| compound | system | theory | remark | harmonic ν(O-H) [cm^-1] | interatomic distance of the O–H bond [Å] | Bader charge of H [e] |
|---|---|---|---|---|---|---|
| interstitial H in a non-crystalline In-Ga-Zn mixed oxide (In:Ga:Zn = 1:3:6 by moles of metal) | charge +1, H bonded to an O whose neighbours are Ga at 1.99 Å, Zn at 2.03 Å, Zn at 2.15 Å, next O at 2.54 Å from the H | r2SCAN meta-GGA | a learned potential made the glass; this method's wavenumbers just missed their lab check | 3718 | 0.969 | 0.59 |
| interstitial H in loosely packed, low-density amorphous InGaZnO4 (4.75 g/cm³) | charge state +1, H forms a hydroxyl on an O with two Zn neighbours (2.12, 2.13 Å) and one In (2.21 Å), nearest other O 1.74 Å from H | r2SCAN meta-GGA | a learned potential made the glass; this method's wavenumbers just missed their lab check | 3108 | 0.996 | 0.61 |
| interstitial H in a non-crystalline In-Ga-Zn mixed oxide (In:Ga:Zn = 2:3:1 by moles of metal) | charge state -1, H forms a hydroxyl on an O with two Ga neighbours (2.05, 2.09 Å) and one In (2.38 Å), nearest other O 1.94 Å from H | r2SCAN meta-GGA | a learned potential made the glass; this method's wavenumbers just missed their lab check | 3650 | 0.969 | 0.58 |
| H_i defect in amorphous In-Zn oxide, cation ratio In:Zn = 1:3 | charge state -1, H forms a hydroxyl on an O with two Zn neighbours (1.94, 2.14 Å) and one In (2.45 Å), nearest other O 1.99 Å from H | r2SCAN meta-GGA | a learned potential made the glass; this method's wavenumbers just missed their lab check | 3508 | 0.977 | 0.59 |
| interstitial H in amorphous In2O3 | charge +1, as a hydroxyl whose O is bonded to In at 2.12 Å, In at 2.19 Å, with the next O 1.83 Å from H | r2SCAN meta-GGA | a learned potential made the glass; this method's wavenumbers just missed their lab check | 3264 | 0.988 | 0.60 |
| H_i defect in amorphous Sn-Zn oxide, cation ratio Sn:Zn = 1:2 | q = -1, H attached to an O that binds Sn at 2.10 Å and 2.11 Å, with the second-nearest O 2.05 Å from H | r2SCAN meta-GGA | a learned potential made the glass; this method's wavenumbers just missed their lab check | 3503 | 0.977 | 0.60 |
| interstitial H in a non-crystalline In-Ga-Zn mixed oxide (In:Ga:Zn = 1:1:4 by moles of metal) | charge state -1, H forms a hydroxyl on an O with two Zn neighbours (1.96, 1.99 Å) and one In (2.21 Å), nearest other O 1.72 Å from H | r2SCAN meta-GGA | a learned potential made the glass; this method's wavenumbers just missed their lab check | 3373 | 0.979 | 0.61 |
| H_i defect in amorphous In-Zn oxide, cation ratio In:Zn = 1:1 | q = +1, O–H group with O–In = 2.09, 2.31, 2.39 Å and H···O = 1.52 Å to the next O | r2SCAN meta-GGA | a learned potential made the glass; this method's wavenumbers just missed their lab check | 2731 | 1.013 | 0.63 |